am-InGaZnO4, Zn atom (bonded to 5 O; 3.97 Å from the defect) at interstitial H (charge -1; as a hydroxyl; nearest metals Ga at 2.3 Å, Ga at 2.4 Å, Zn at 2.4 Å, In at 2.6 Å and Zn at 2.7 Å); r²SCAN (remark: not checked against measurements; a learned potential made the glass; it may ionize in a larger cell; metals trap two of the electrons, and in HSE06 such forms are almost never as stable as charge +1; includes a lasting rearrangement of the glass; without the cell's charged background, about 0.2 eV higher per unit of positive charge; with the core hole its sign may differ); initial-state Zn 1s binding-energy shift (relative to its element's mean in the defect-free film): 0.04 eV; initial-state Zn 1s binding-energy shift (relative to the same atom without the defect): 0.00 eV
non-crystalline In-Zn oxide of metal composition In:Zn = 1:3, Zn atom (bonded to 4 O; 3.45 Å from the defect) at an O vacancy holding one H (charge +1; as H on metal; the missing O was bonded to 2 In and 2 Zn; nearest metals In at 2.1 Å, Zn at 2.2 Å, In at 2.5 Å, Zn at 2.7 Å and Zn at 2.7 Å); r²SCAN (remark: not checked against measurements; a learned potential made the glass; without the cell's charged background, about 0.2 eV higher per unit of positive charge; with the core hole its sign may differ); initial-state Zn 1s binding-energy shift (relative to its element's mean in the defect-free film): -0.14 eV; initial-state Zn 1s binding-energy shift (relative to the same atom without the defect): -0.10 eV